formula	space group	method	magnetic moment [μB/atom]
Cs3PaPu2Te6	C2/m	r2SCAN+rVV10	1.00
LiRuCl6	C2/m	r2SCAN+rVV10	0.00
Hf2Mn3Ni	R-3m	r2SCAN meta-GGA	1.29
HfMnRuRh	F-43m	r2SCAN meta-GGA	0.00